Calculated properties

bismuth germanate (I-43d, No. 220), Ta on the Bi site, substituted fraction x = 1/8; PBEsol; total spin magnetic moment of the cell: 2 μ_B; highest spin magnetic moment among all atomic sites: 0.110 μ_B
ZrSn4Se10 (P-3m1, No. 164), neutral Sn-site vacancy (site 2 of 2), 45-site supercell; DD-RSH-CAM (remark: doubtful: the cell's symmetry or starting geometry may have kept it from a lower structure); total spin magnetic moment of the cell: 0.500 μ_B; highest spin magnetic moment among all atomic sites: 0.150 μ_B